Simulation summary

According to r2SCAN shifted to the HSE06 gap, KBi4F13 [I-4] has a threshold energy for direct absorption of 1 per micrometer of 6.81 eV, a theoretical absorption threshold measured from the band-gap energy of 0.21 eV, a threshold energy for direct absorption of 10 per micrometer of 7.01 eV, a direct-transition absorption coefficient α(589 nm) of 0.00 per μm and an ideal solar cell efficiency η (thickness L = 0.5 μm, direct absorption) of 0.0 %.
According to r2SCAN+rVV10 shifted to the HSE06 gap, PbH2F6 [C2/c] has a threshold energy for direct absorption of 1 per micrometer of 4.38 eV, a theoretical absorption threshold measured from the band-gap energy of 0.03 eV, a threshold energy for direct absorption of 10 per micrometer of 4.82 eV, a direct-transition absorption coefficient α(589 nm) of 0.00 per μm and an ideal solar cell efficiency η (thickness L = 0.5 μm, direct absorption) of 0.0 %.
At the r2SCAN shifted to the HSE06 gap level, BaBeSiO4 [Cm] shows a threshold energy for direct absorption of 1 per micrometer of 7.30 eV, a theoretical absorption threshold measured from the band-gap energy of 0.97 eV, a threshold energy for direct absorption of 10 per micrometer of 7.73 eV, a direct-transition absorption coefficient α(589 nm) of 0.00 per μm and an ideal solar cell efficiency η (thickness L = 0.5 μm, direct absorption) of 0.0 %.
According to r2SCAN+rVV10 shifted to the HSE06 gap, C10H8I2N2O2Pb [C2/c] has a threshold energy for direct absorption of 1 per micrometer of 3.16 eV, a theoretical absorption threshold measured from the band-gap energy of 0.07 eV, a threshold energy for direct absorption of 10 per micrometer of 3.64 eV, a direct-transition absorption coefficient α(589 nm) of 0.00 per μm and an ideal solar cell efficiency η (thickness L = 0.5 μm, direct absorption) of 3.0 %.
At the r2SCAN+rVV10 shifted to the HSE06 gap level, WO(P2O7) [Pnma] shows a threshold energy for direct absorption of 1 per micrometer of 3.75 eV, a theoretical absorption threshold measured from the band-gap energy of 0.11 eV, a threshold energy for direct absorption of 10 per micrometer of 4.82 eV, a direct-transition absorption coefficient α(589 nm) of 0.00 per μm and an ideal solar cell efficiency η (thickness L = 0.5 μm, direct absorption) of 0.3 %.
At the r2SCAN+U+rVV10 shifted to the HSE06 gap level, C4H8K2N4NiO10 [P2_1/c] shows a threshold energy for direct absorption of 1 per micrometer of 4.34 eV, a theoretical absorption threshold measured from the band-gap energy of 0.42 eV, a threshold energy for direct absorption of 10 per micrometer of 4.71 eV, a direct-transition absorption coefficient α(589 nm) of 0.00 per μm and an ideal solar cell efficiency η (thickness L = 0.5 μm, direct absorption) of 0.0 %.
According to r2SCAN+rVV10 shifted to the HSE06 gap, CsHfPS5 [P-1] has a threshold energy for direct absorption of 1 per micrometer of 3.30 eV, a theoretical absorption threshold measured from the band-gap energy of 0.32 eV, a threshold energy for direct absorption of 10 per micrometer of 3.48 eV, a direct-transition absorption coefficient α(589 nm) of 0.00 per μm and an ideal solar cell efficiency η (thickness L = 0.5 μm, direct absorption) of 2.2 %.
At the r2SCAN shifted to the HSE06 gap level, Pb4Zr3TiO12 [Cm] shows a threshold energy for direct absorption of 1 per micrometer of 4.05 eV, a theoretical absorption threshold measured from the band-gap energy of 0.07 eV, a threshold energy for direct absorption of 10 per micrometer of 4.55 eV, a direct-transition absorption coefficient α(589 nm) of 0.00 per μm and an ideal solar cell efficiency η (thickness L = 0.5 μm, direct absorption) of 0.0 %.
At the r2SCAN shifted to the HSE06 gap level, Rb2ZnH4 [Pnma] shows a threshold energy for direct absorption of 1 per micrometer of 5.33 eV, a theoretical absorption threshold measured from the band-gap energy of 0.14 eV, a threshold energy for direct absorption of 10 per micrometer of 5.52 eV, a direct-transition absorption coefficient α(589 nm) of 0.00 per μm and an ideal solar cell efficiency η (thickness L = 0.5 μm, direct absorption) of 0.0 %.
According to r2SCAN shifted to the HSE06 gap, BaSO3 [Pm] has a threshold energy for direct absorption of 1 per micrometer of 6.13 eV, a theoretical absorption threshold measured from the band-gap energy of 0.13 eV, a threshold energy for direct absorption of 10 per micrometer of 6.23 eV, a direct-transition absorption coefficient α(589 nm) of 0.00 per μm and an ideal solar cell efficiency η (thickness L = 0.5 μm, direct absorption) of 0.0 %.
At the r2SCAN+rVV10 shifted to the HSE06 gap level, RbTiCl5 [Imm2] shows a threshold energy for direct absorption of 1 per micrometer of 3.80 eV, a theoretical absorption threshold measured from the band-gap energy of 0.09 eV, a threshold energy for direct absorption of 10 per micrometer of 4.21 eV, a direct-transition absorption coefficient α(589 nm) of 0.00 per μm and an ideal solar cell efficiency η (thickness L = 0.5 μm, direct absorption) of 0.3 %.
According to r2SCAN shifted to the HSE06 gap, Ca2CuO2Cl [R-3m] has a threshold energy for direct absorption of 1 per micrometer of 4.31 eV, a theoretical absorption threshold measured from the band-gap energy of 0.09 eV, a threshold energy for direct absorption of 10 per micrometer of 4.37 eV, a direct-transition absorption coefficient α(589 nm) of 0.00 per μm and an ideal solar cell efficiency η (thickness L = 0.5 μm, direct absorption) of 0.0 %.